Computed values

We ran r²SCAN on r²SCAN+rVV10 geometries on a C atom (bonded to 2 O and C) of intact adsorbed acetic acid on bare amorphous Al2O3 (coverage 0.90 per nm²) (remark: one small patch, and a learned potential made the glass; at best metastable, as a reacted form is lower) and found that its Bader charge of C (ground state) is 1.56 e.
We ran HSE06 on interstitial O in the Si2N2O/Si(001) interface region (d = 0.6 Å into Si from interface 2, 2-fold Si coordination for q = 0, 2-fold for q = -2) (remark: one site in one model; one charge is only metastable; its rebonding leaves an atom further out short of a bond; the defect moves or rebonds away from this site; this method missed its lab check; includes rebonding) and found that its mass-weighted displacement ΔQ between the charge states (0/-2) is 20.4 amu^½ Å.
We ran HSE06-D3(BJ)//r²SCAN+rVV10 on the etch step (*GeH)(*Si)2Si(OH) + HBr(g) → (*GeH)(*Si)SiBr(OH) + *SiH (HBr breaking the Si-Si back bond) on Si0.5Ge0.5(100) in which every dimer has its Si capped by OH and its Ge by H, on alternate sides of the row (initial Si coordination: O at 1.66, Si at 2.35, Si at 2.37, Ge at 2.47 Å, lateral cell area 1.22 nm²) (remark: r2SCAN+rVV10 missed its lab check on barriers; a lower path may exist; one random arrangement of the alloy; other bonds change too) and found that its activation barrier (from the adsorbed state) is 1.47 eV, its transition-state energy (relative to the separated reactants) is 0.98 eV and its reverse barrier is 1.52 eV.
We ran r²SCAN on PBEsol geometries on randomly distributed substitutional Ge on Ta sites in Ta (Im-3m, No. 229) (6.0 defects per 100 lattice sites) and found that its rough share of the projected density of states at the Fermi level (on Ta) is 99 % and its rough share of the projected density of states at the Fermi level (on Ge) is 1 %.